{"compound": "(110)-oriented NbZr2HfN4 surface", "space_group": "P4/mmm", "system": "11.2 Å thick film", "method": "HSE03", "remark": "doubtful: it includes the strain energy of another functional's geometry", "surface energy [J/m2]": 1.45}
{"compound": "(100)-oriented H2V2O5 surface", "space_group": "C2/m", "system": "11.9 Å thick film", "method": "r²SCAN", "surface energy [J/m2]": 0.48}
{"compound": "AgCuAl2S4", "space_group": "I-42m", "system": "(100) surface, 10.6 Å film", "method": "GGA-PBEsol", "surface energy [J/m2]": 1.21}
{"compound": "MgZnS2", "space_group": "Pnma", "system": "(010) surface, 9.1 Å film", "method": "HSE", "surface energy [J/m2]": 0.65}
{"compound": "(110)-oriented CoMoVTi surface", "space_group": "P4mm", "system": "10.6 Å thick film", "method": "MACE-MPA-0 (machine-learned potential)", "surface energy [J/m2]": 2.32}
{"compound": "(001)-oriented In2PdLa surface", "space_group": "Cmcm", "system": "18.7 Å thick film", "method": "HSE", "remark": "doubtful: it includes the strain energy of another functional's geometry", "surface energy [J/m2]": 1.07}
{"compound": "(001)-oriented GdFeO3-type MnBiO3 surface", "system": "10.8 Å thick film", "method": "r²SCAN+rVV10", "remark": "doubtful: it includes the strain energy of another functional's geometry", "surface energy [J/m2]": 1.02}
{"compound": "TlNiO3", "space_group": "Pnma", "system": "(001) surface, 7.8 Å film", "method": "r²SCAN", "surface energy [J/m2]": 1.12}
{"compound": "(11-20)-oriented Sn6CuAu3Ni2 surface", "space_group": "P-31m", "system": "3.6 Å thick film", "method": "AM05", "remark": "doubtful: it includes the strain energy of another functional's geometry", "surface energy [J/m2]": 0.91}
{"compound": "CdInSbSe", "space_group": "R3m", "system": "(11-20) surface, 13.4 Å film", "method": "r²SCAN", "surface energy [J/m2]": 0.35}
{"compound": "(010)-oriented Bi4AuPd surface", "space_group": "P2_1/c", "system": "6.8 Å thick film", "method": "r²SCAN+SOC", "remark": "doubtful: it includes the strain energy of another functional's geometry", "surface energy [J/m2]": 0.42}
{"compound": "(001)-oriented NaHF2 surface", "space_group": "Pnnm", "system": "8.6 Å thick film", "method": "SevenNet-0 (machine-learned potential)", "surface energy [J/m2]": 0.30}